| compound | symmetry | functional | calculated band gap [eV] |
|---|---|---|---|
| InGaAlN3 | #156 | HSE06@PBE | 1.6 |